First-principles data

MS2 gives GeNb2GaSb2 in P-4m2 a density of states within about 0.2 eV of the Fermi level of 0.342 states/eV per atom. LDA (VWN) gives MgAgBi in P63mc a density of states within about 0.2 eV of the Fermi level of 0.243 states/eV per atom. r2SCAN+rVV10 gives NiAs-type TiAs (pressure: 6 GPa) a density of states within about 0.2 eV of the Fermi level of 0.719 states/eV per atom and a mean Fermi velocity of 3.330 10⁵ m/s. GGA-PBEsol predicts that intermetallic Pt3Cd in Cmmm (in the unit cell of Pt3In) has a density of states within about 0.2 eV of the Fermi level of 0.785 states/eV per atom, a mean Fermi velocity of 4.399 10⁵ m/s, a Drude plasma energy (mean over directions) of 6.324 eV and a resistivity times mean free path, ρλ (mean over directions) of 7.733 10⁻¹⁶ Ω m². BEEF-vdW gives Cd3SnTe4 in R-3m a density of states within about 0.2 eV of the Fermi level of 0.174 states/eV per atom. HSE gives intermetallic PdAgZn in I4mm (remark: doubtful: it relaxed to a cell whose proportions differ from the given one's by over 8%) a density of states within about 0.2 eV of the Fermi level of 0.284 states/eV per atom, a mean Fermi velocity of 9.626 10⁵ m/s, a shear modulus (Hill average) of 31.43 GPa, a Young's modulus (Hill average) of 86.07 GPa, an elastic constant C11 of 124.8 GPa and an elastic constant C12 of 100.3 GPa. HSE predicts that yttrium titanium indium carbide (YTi2InC) in P4/mmm has a density of states within about 0.2 eV of the Fermi level of 0.553 states/eV per atom, a shear modulus (Hill average) of 91.38 GPa, a Young's modulus (Hill average) of 221.2 GPa, an elastic constant C11 of 270.6 GPa, an elastic constant C12 of 91.24 GPa and an elastic constant C13 of 38.84 GPa. AM05 predicts that intermetallic VPd2Au in P4/mmm (-1.5% [100] uniaxial strain) has a density of states within about 0.2 eV of the Fermi level of 0.862 states/eV per atom and a mean Fermi velocity of 4.240 10⁵ m/s. GGA-PBEsol predicts that Zr2TiC in P-6m2 has a density of states within about 0.2 eV of the Fermi level of 0.637 states/eV per atom, a shear modulus (Hill average) of 59.29 GPa, a Young's modulus (Hill average) of 153.4 GPa, an elastic constant C11 of 249.9 GPa, an elastic constant C12 of 92.18 GPa and an elastic constant C13 of 62.91 GPa. GGA-PBEsol predicts that hafnium mercury selenide (HfHgSe2) in P3m1 (in the unit cell of HfHgS2) has a density of states within about 0.2 eV of the Fermi level of 0.119 states/eV per atom. r2SCAN+SOC gives Sc3AuGa2AlGe2 in Amm2 a density of states within about 0.2 eV of the Fermi level of 0.421 states/eV per atom. GGA-PBEsol predicts that ScTi4Cu in P4/mmm has a density of states within about 0.2 eV of the Fermi level of 1.001 states/eV per atom, a shear modulus (Hill average) of 44.66 GPa, a Young's modulus (Hill average) of 116.7 GPa, an elastic constant C11 of 174.3 GPa, an elastic constant C12 of 42.87 GPa and an elastic constant C13 of 82.87 GPa. LDA predicts that LaNiBi in P63/mmc has a density of states within about 0.2 eV of the Fermi level of 0.541 states/eV per atom. r²SCAN predicts that scandium sulfide (ScS) in P-6m2 (in the unit cell of ScSe) has a density of states within about 0.2 eV of the Fermi level of 1.486 states/eV per atom and a mean Fermi velocity of 2.040 10⁵ m/s. r2SCAN+D3(BJ)-ATM predicts that ZnSi in R-3m (on the lattice of ZnAl) has a density of states within about 0.2 eV of the Fermi level of 0.369 states/eV per atom. GGA-PBEsol gives intermetallic TaTi3Au2 in Amm2 a density of states within about 0.2 eV of the Fermi level of 0.941 states/eV per atom, a shear modulus (Hill average) of 44.97 GPa, a Young's modulus (Hill average) of 123.4 GPa, a Poisson's ratio (Hill average) of 0.372, a longitudinal speed of sound in a polycrystal of 4.301 km/s and a transverse speed of sound in a polycrystal of 1.940 km/s. r2SCAN+rVV10 gives TiAl3-type VPd3 a density of states within about 0.2 eV of the Fermi level of 0.808 states/eV per atom, a mean Fermi velocity of 3.343 10⁵ m/s, a spin polarisation near the Fermi level of 43.34 % and a largest spin moment on one atom of 1.448 μB. HSE gives intermetallic WMo2Cr in P4/mmm a density of states within about 0.2 eV of the Fermi level of 0.315 states/eV per atom and a mean Fermi velocity of 5.174 10⁵ m/s. WC predicts that intermetallic TaNb2W3 in Amm2 has a density of states within about 0.2 eV of the Fermi level of 0.671 states/eV per atom. GGA-PBEsol predicts that intermetallic ZrCuAg2 in I-4m2 has a density of states within about 0.2 eV of the Fermi level of 0.754 states/eV per atom, a mean Fermi velocity of 4.053 10⁵ m/s, a shear modulus (Hill average) of 27.78 GPa, a Young's modulus (Hill average) of 77.99 GPa, a Drude plasma energy (mean over directions) of 4.763 eV and a resistivity times mean free path, ρλ (mean over directions) of 10.11 10⁻¹⁶ Ω m². AM05 gives In4AlAs3Sb2 in R3m (biaxially strained by +0.75% in the (0001) plane) a density of states within about 0.2 eV of the Fermi level of 0.041 states/eV per atom. OFR2 predicts that intermetallic LaHf2Al4 in I4/mmm (in the unit cell of LaNb2Al4) has a density of states within about 0.2 eV of the Fermi level of 0.888 states/eV per atom. r2SCAN+rVV10 gives intermetallic V3W5 in Im-3m a density of states within about 0.2 eV of the Fermi level of 0.546 states/eV per atom. LDA predicts that intermetallic ZrPt2Ni in P4/mmm has a density of states within about 0.2 eV of the Fermi level of 0.264 states/eV per atom and a mean Fermi velocity of 2.689 10⁵ m/s.